HCHO adsorbed on Mo(110) precovered with 12.5 CO per nm², 1.12 nm² cell by rev-vdW-DF2 -> q_Bader(ads) -0.68 e, work function change upon adsorption, ΔΦ 0.15 eV, largest harmonic frequency of the adsorbed species 3155 cm-1
PH₃/NiO(100), clean surface, molecular adsorption, coverage 0.73 nm⁻² by r²SCAN+rVV10 (remark: no Hubbard U) -> total Bader charge summed over the adsorbate atoms, net of nuclear charge 0.12 e, vacuum-level change caused by the adsorbate -0.41 eV, size of the Hirshfeld-partitioned spin moment on the adsorbed species 0.07 Bohr magnetons
CoCp2 adsorbed on Si(111), with one CH3 on each top Si atom, molecular adsorption, coverage 0.87 nm⁻² by r²SCAN+rVV10 -> total Bader charge summed over the adsorbate atoms, net of nuclear charge -0.01 e, vacuum-level change caused by the adsorbate -0.04 eV, size of the Hirshfeld-partitioned spin moment on the adsorbed species 0.99 Bohr magnetons
SiH2I2 adsorbed on Si-terminated tetragonal WSi2(112) precovered with 14.5 F per nm², 1.24 nm² cell by rev-vdW-DF2 (remark: the surface itself rearranges; the layer rearranges into a lower form than its reference; may include a further rebuilding of the surface) -> q_Bader(ads) 0.10 e, work function change upon adsorption, ΔΦ -0.17 eV, largest harmonic frequency of the adsorbed species 2204 cm-1
CH₃ adsorbed on the CH₃CH(CH₃)O-precovered Al-terminated Al₃Ti(110) surface (3.6 CH₃CH(CH₃)O/nm²), in-plane cell area 1.4 nm² by rev-vdW-DF2 -> q_Bader(ads) -0.74 e, work function change upon adsorption, ΔΦ 0.11 eV, largest harmonic frequency of the adsorbed species 3035 cm-1
CF₃C(O)CCO* on Rh(100) by rev-vdW-DF2 -> q_Bader(ads) -0.92 e, adsorbate-induced work function change, one adsorbate per 1.16 nm² 0.56 eV, largest harmonic frequency of the adsorbed species 1619 cm-1
SiI₂/Si-terminated Mo₃Si(110) with an N precoverage of 14.8 nm⁻², in-plane cell area 1.35 nm² by rev-vdW-DF2 (remark: the surface itself rearranges; the layer rearranges into a lower form than its reference; the layer has a lower arrangement that the search missed; may include a further rebuilding of the surface) -> q_Bader(ads) 0.03 e, work function change upon adsorption, ΔΦ -0.14 eV, largest harmonic frequency of the adsorbed species 338 cm-1
O₂ adsorbed on Ru(0001) precovered with 1.9 Me-amd per nm², 1.59 nm² cell, Me-amd: N,N'-dimethylacetamidinate by rev-vdW-DF2 (remark: an adsorbed state may be short-lived; only a state on top of the layer, and a chemisorbed one may have been missed) -> q_Bader(ads) -0.33 e, work function change upon adsorption, ΔΦ 0.74 eV, largest harmonic frequency of the adsorbed species 1296 cm-1
acetylacetone (enol) adsorbed on GaN(10-10), with one NH2 on each top Ga and one H on each top N, molecular adsorption, coverage 1.01 nm⁻² by r²SCAN+rVV10 (remark: at best metastable, as a reacted form is lower in r2SCAN+rVV10) -> total Bader charge summed over the adsorbate atoms, net of nuclear charge -0.03 e, vacuum-level change caused by the adsorbate -0.65 eV
SiHI2 adsorbed on Si-terminated TaSi2(10-12) precovered with 15.7 F per nm², 1.53 nm² cell by rev-vdW-DF2 (remark: the surface itself rearranges; the layer rearranges into a lower form than its reference; the layer has a lower arrangement that the search missed; the search may have missed a lower arrangement of the layer; may include a further rebuilding of the surface) -> q_Bader(ads) 0.24 e, work function change upon adsorption, ΔΦ -0.25 eV, largest harmonic frequency of the adsorbed species 2202 cm-1
NH2 adsorbed on β-Si3N4(10-10) with 4.5 NH2 and 4.5 NH per nm², molecular adsorption, coverage 0.76 nm⁻² by r²SCAN+rVV10 -> total Bader charge summed over the adsorbate atoms, net of nuclear charge -0.03 e, vacuum-level change caused by the adsorbate 0.13 eV, size of the Hirshfeld-partitioned spin moment on the adsorbed species 0.95 Bohr magnetons
H₂O₂ over W(110) half covered by a (2×1) O adlayer in threefold hollows, molecular adsorption, coverage 0.88 nm⁻² by r²SCAN+rVV10 (remark: at best metastable, as a reacted form is lower in r2SCAN+rVV10) -> total Bader charge summed over the adsorbate atoms, net of nuclear charge 0.03 e, adsorption-induced work function change -0.73 eV
SOCl₂ adsorbed on Ir(111)-(2×2)-O with 0.25 ML O in fcc hollows, molecular adsorption, coverage 0.98 nm⁻² by r²SCAN+rVV10 (remark: at best metastable, as a reacted form is lower in r2SCAN+rVV10) -> total Bader charge summed over the adsorbate atoms, net of nuclear charge -0.07 e, adsorption-induced work function change 0.09 eV
CHCCHCC adsorbed on (110)-oriented, Al/Co-terminated CoAl after prior adsorption of 6.6 O atoms per nm², in-plane cell area 0.91 nm² by rev-vdW-DF2 (remark: the layer rearranges into a higher form than its reference, and a lower one may exist) -> q_Bader(ads) -2.17 e, work function change upon adsorption, ΔΦ -0.33 eV, largest harmonic frequency of the adsorbed species 3030 cm-1
O₂ adsorption complex on hydroxylated m-ZrO₂(-111) (2.3 terminal OH/nm², 2.3 bridging OH/nm², 2.3 H₂O/nm²), molecular adsorption, coverage 0.75 nm⁻² by r²SCAN+rVV10 -> total Bader charge summed over the adsorbate atoms, net of nuclear charge -0.01 e, vacuum-level change caused by the adsorbate -0.09 eV, size of the Hirshfeld-partitioned spin moment on the adsorbed species 1.95 Bohr magnetons
Ti(OiPr)4 adsorbed on fluorinated rutile SnO2(110), with 4.7 terminal F and 4.7 bridging F per nm², molecular adsorption, coverage 0.58 nm⁻² by r²SCAN+rVV10 (remark: the gap nearly closes, so it's sensitive to the cell and method) -> total Bader charge summed over the adsorbate atoms, net of nuclear charge 0.55 e, vacuum-level change caused by the adsorbate -1.64 eV, size of the Hirshfeld-partitioned spin moment on the adsorbed species 0.50 Bohr magnetons